Calculated properties

The reaction O-H* + Mo(cht)(CO)3 → O-Mo(CO)3(cht·H)* (Mo(cht)(CO)3 = tricarbonyl(cycloheptatriene)molybdenum) at a full inhibitor layer of butylphosphonic acid (bound by BuPO3H2 + OH* → PC4H10O3* + H2O; 3.4 per nm²), less one molecule per cell, on amorphous SiO2 with 4.1 OH per nm² (1.45 nm² cell) was studied in r2SCAN+rVV10 (remark: one patch of a glass that a learned potential made; the slab has a lower form), where its Bader atomic charge of the O atom taking part in the reaction, at the transition state equals -1.51 e, its Bader atomic charge of the H atom taking part in the reaction, at the transition state equals 0.38 e, its Bader atomic charge of the Mo atom taking part in the reaction, at the transition state equals 1.55 e and its Bader atomic charge of the C atom taking part in the reaction, at the transition state equals -0.25 e.